Computed values

With HSE06@PBE, we obtain for a (11-20) slab of NaLaOSe [R3m] (slab thickness = 6.0 Å) an electron affinity of 2.22 eV.
Calculations on the (100) surface of LiLaTiO4 [P4/nmm] (7.5 Å film) with GGA-PBE yield a mean distance to the nearest neighbour of 2.002 Å, a distance between the film's outermost nuclei of 6.422 Å and a shortest distance between two atoms of 1.766 Å.
With GGA-PBEsol, we obtain for the (010) surface of LiBi2 [Cmcm] (15.3 Å film) a density of states within about 0.2 eV of the Fermi level of 0.440 states/eV per atom.
With GGA-PBE, we obtain for a sheet of PbSe [Cmcm] (4 layers) an electron affinity of 3.52 eV. In experiments on PbSe (Fm-3m), the electron affinity is 4.2 eV.
With GGA-PBEsol, we obtain for a neutral B interstitial in BaRu2P2 [I4/mmm] (25-atom cell) a largest shift of a host atom of 0.120 Å.
Calculations on a thin film exposing the (110) face of LaSe (~8 Å thick) with LDA yield a density of states within about 0.2 eV of the Fermi level of 0.657 states/eV per atom.
Calculations on a substitutional antimony impurity at the germanium site in GeCS₄ [I-4] (on 1 of 5 sublattice sites) with GGA-PBEsol yield a net spin moment of the cell of 0.999 μB and a largest spin moment on one atom of 0.119 μB.
Calculations on a neutral Cd interstitial in CdBiO2Br [P21/m] (30-atom cell) with HSE yield a calculated gap between filled and empty levels of 1.711 eV.
With r²SCAN, we obtain for a substitutional germanium impurity at the indium site in In₂AuSb₃ [Cm] (on 1 of 10 sublattice sites) a density of states within about 0.4 eV of the Fermi level of 0.439 states/eV per atom.
With LDA, we obtain for a substitutional tin impurity at the scandium site (site 3 of 4) in YSc₄InN₆ [Cm] (on 1 of 8 sublattice sites) a calculated widest gap near the Fermi level of 0.785 eV and a calculated gap between filled and empty levels of 0.000 eV.
With LDA, we obtain for the neutral aluminum vacancy in AlIr [R-3m] (calculated in a cell of 32 atoms) a density of states within about 0.4 eV of the Fermi level of 0.521 states/eV per atom.
With TPSS, we obtain for a substitutional arsenic impurity at the sulfur site (site 2 of 3) in Sn₄S₇Se [R3m] (on 1 of 14 sublattice sites) (remark: doubtful: the moment doesn't fit the electron count, so bands are partly filled on this k-mesh) a net spin moment of the cell of 0.778 μB and a largest spin moment on one atom of 0.184 μB.
Calculations on TaW3 [Fm-3m] with GGA-PBEsol yield a volume of 16.1 Å³ per atom.
With GGA-PBEsol, we obtain for a (100) slab of GeSiO₄ [P-42₁m] (slab thickness = 8.7 Å) (remark: doubtful: it includes the strain energy of another functional's geometry) a surface energy of 1.16 J/m².
With GGA-PBEsol, we obtain for a (001) slab of Cu (slab thickness = 8.9 Å) a mean distance to the nearest neighbour of 2.498 Å, a distance between the film's outermost nuclei of 7.051 Å and a shortest distance between two atoms of 2.490 Å.
Calculations on a (11-20) slab of Cd₃S₂Te [P-3m1] (slab thickness = 8.0 Å) with r²SCAN yield a calculated band gap of 0.67 eV.
With GGA-PBE, we obtain for a (100) slab of PtNiSi₂ [Pmn2₁] (slab thickness = 5.3 Å) a work function of 4.67 eV.
Calculations on a (010) slab of Mg₄ZnO₅ [Immm] (slab thickness = 6.3 Å) with r²SCAN yield an ionization energy of 5.06 eV.
Calculations on the neutral antimony vacancy (site 3 of 3) in BiSb₃Te₆ [P1] (relative to the pure elements, supercell of 30 atoms) with PET-MAD-S 1.6+D3(BJ) (machine-learned potential) yield a formation energy of 1.60 eV.
Calculations on Ta₃WN₄ [P-6m2] with GGA-PBE yield a bulk modulus of 346 GPa.
Calculations on AgCuBr₂ [R3m] with GGA-PBE yield an elastic constant C13 of 29.62 GPa, an elastic constant C33 of 57.01 GPa, an elastic constant C44 of 3.18 GPa, a Poisson's ratio (Hill average) of 0.431, a longitudinal speed of sound in a polycrystal of 2.816 km/s and a transverse speed of sound in a polycrystal of 0.978 km/s.
Calculations on a (110) slab of thortveitite-type Y₂Si₂O₇ (slab thickness = 5.4 Å) with GGA-PBE yield an electron affinity of 2.42 eV.
Calculations on the (010) surface of CoV2Se4 [C2/m] (6.7 Å film) with SevenNet-l3i5 (machine-learned potential) yield a surface energy of 0.55 J/m².
Calculations on the (110) surface of Nb2WMo2 [C2/m] (12.7 Å film) with GGA-PBEsol yield a work function of 4.25 eV.
With PBE+D3(BJ), we obtain for a freestanding sheet of WReS₄ [Cm] (1L) a work function of 4.38 eV.
With GGA-PBE, we obtain for neutral hydrogen in an interstitial position in Zr₂AlN MAX phase (relative to the pure elements, supercell of 32 atoms) a formation energy of -0.11 eV.
With WC, we obtain for a (100) slab of Cu₃SbSe₄ [I-42m] (slab thickness = 8.4 Å) a density of states within about 0.2 eV of the Fermi level of 0.677 states/eV per atom.
With revPBE, we obtain for a (11-20) slab of MgCd₂PAs [P3m1] (slab thickness = 6.3 Å) an electron affinity of 4.61 eV.
With LDA, we obtain for a (110) slab of β-MoNi₄ (slab thickness = 12.2 Å) a surface energy of 3.39 J/m².
Calculations on a (0001) slab of beta-Si₃N₄ (slab thickness = 4.4 Å) with HSE06@PBE yield a calculated band gap of 2.55 eV. In the lab, bulk Si3N4 (amorphous) shows a band gap of 5.0 eV (approximate value).
With LDA, we obtain for PbV₂O₆ [C2/m] (remark: doubtful) an electron effective mass of 6.07 electron masses.
With PET-MAD-S 1.6 (machine-learned potential), we obtain for a (11-20) slab of ScAl₂P₃ [P-6m2] (slab thickness = 5.4 Å) a surface energy of 1.13 J/m².